Simulation summary

Compound & Symmetry & Case & Method & Remark & Result & expt. \\
\hline
Zn$_{2}$CdSe$_{3}$ (zinc cadmium selenide) & I2$_{1}$2$_{1}$2$_{1}$, #24 & - & r²SCAN & - & alloy formation enthalpy from the P6222 parent compounds ZnSe and CdSe 13.84 meV per atom & - \\
Na5AuO2Te & P4/mmm & - & r²SCAN & - & directional harmonic mean hole mass ⟨1/m$_{h}$*⟩⁻¹ 0.879 m_0 & - \\
K$_{2}$ZnSiTe$_{4}$ & I$\bar{4}$2m, #121 & - & LDA & - & C$_{33}$ 65.81 GPa; C$_{44}$ 13.67 GPa; maximum phonon frequency at Γ (simulation cell) 347.6 cm-1; Poisson's ratio (Voigt–Reuss–Hill average) 0.252; polycrystalline longitudinal elastic wave velocity v$_{l}$ 3.072 km/s; shear sound speed (polycrystalline) 1.770 km/s & - \\
K2ScSbTe4 & P2/m & - & PBEsol & doubtful & directional harmonic mean hole mass ⟨1/m$_{h}$*⟩⁻¹ 0.534 m_0 & - \\
Cd$_{2}$STe & Cm, #8 & - & PBEsol & - & calculated energy band gap 0.00 eV & - \\
Mo$_{3}$Pt intermetallic & P2/m, #10 & - & HSE06 & without LO-TO splitting & highest Γ-point phonon frequency 238 cm-1 & - \\
LiSr$_{2}$AgO$_{4}$ (lithium strontium silver oxide) & P4/mmm, #123 & - & rVV10 & - & m$_{e}$* 1.00 m_0 & - \\
Ga$_{4}$AlSb$_{5}$ (gallium aluminum antimonide) & Imm2, #44 & - & B3PW91 & - & calculated energy band gap 1.11 eV & Al0.2Ga0.8Sb (alloy, F-43m): band gap 0.94 eV (300 K, cast ingot, p-type 8.6e17 to 2.8e18 cm-3, optical) \\
Ga4AsPSb2 & I-4 & +1% uniaxial strain along [100] & PBEsol & - & E$_{strain}$ 0.554 meV per atom; uniaxial stress (tension positive) 0.727 GPa & - \\
Al$_{6}$As$_{5}$Sb & C222, #21 & pressure: 3 GPa & HSE06 & - & calculated minimum vertical band gap 1.806 eV & - \\
Sr2TiSnO6 & C2/m & - & r²SCAN & without LO-TO splitting & highest Γ-point phonon frequency 804 cm-1 & - \\
MgZnO$_{2}$ (magnesium zinc oxide) & R3m, #160 & (0001) biaxial strain, ε = -2% & PBEsol & - & m$_{e}$* 0.25 m_0 & - \\
RbKCa2As2 & P4mm & - & evGW0@PBEsol & - & calculated minimum vertical band gap 2.395 eV & - \\
CaCo$_{2}$SiSb & Fmm2, #42 & - & HISS & - & calculated energy band gap 0.00 eV & - \\
In$_{2}$SnGeAs$_{2}$ & P1, #1 & - & AM05 & - & density of states within about 0.2 eV of the Fermi energy 0.221 states/eV per atom & - \\
Hf2Ru & P-3m1 & - & r2SCAN-L & - & density of states within about 0.2 eV of the Fermi energy 1.255 states/eV per atom & - \\
Hf$_{3}$TiBi$_{2}$P$_{2}$ (hafnium titanium bismuth phosphide) & P3m1, #156 & - & LAK & doubtful: it includes the strain energy of another functional's geometry & enthalpy of formation -0.71 eV/atom & - \\
BeCd$_{3}$Se$_{2}$Te$_{2}$ & Pmm2, #25 & - & r2SCAN+rVV10 & - & mean atomic volume 28.2 Å3/atom & - \\
Be$_{5}$Cu intermetallic & F$\bar{4}$3m, #216 & - & r²SCAN & - & enthalpy of formation -0.07 eV/atom & - \\
SrCaHgGe (strontium calcium mercury germanide) & I$\bar{4}$m2, #119 & - & HSE06 & - & calculated energy band gap 0.31 eV & - \\
TiW$_{6}$ intermetallic & R$\bar{3}$m, #166 & - & EAM (force field) & - & mean atomic volume 16.1 Å3/atom & - \\
Sc2GaAl & Pmma & - & r²SCAN & - & resistivity ρ at 300 K 22.9 μΩ cm & - \\
Sn$_{2}$S$_{3}$Se & P$\bar{1}$, #2 & (100) biaxial strain, ε = +0.8% & PBEsol+D3 & - & calculated energy band gap 0.72 eV & - \\
Pd9In2Sn & P-3m1 & - & PET-OMat-S (machine-learned potential) & - & G$_{VRH}$ 40.53 GPa; VRH-averaged elastic modulus E 111.0 GPa; maximum phonon frequency at Γ (simulation cell) 188.2 cm-1; alloy formation enthalpy from the Pm$\bar{3}$m parent compounds Pd$_{3}$Sn and Pd$_{3}$In -4.413 meV per atom; Poisson's ratio (Voigt–Reuss–Hill average) 0.369; polycrystalline longitudinal elastic wave velocity v$_{l}$ 4.215 km/s & - \\